DFT results

Q: What does rVV10 give for BaSe2O6 (R3) (remark: doubtful)?
A: The hole mass (harmonic mean over directions) is 1.940 m_e.